First-principles data

AsMgO6V (Cm), 3 GPa
functional: optB88-vdW
hole effective mass (harmonic mean over directions): 1.933 m_0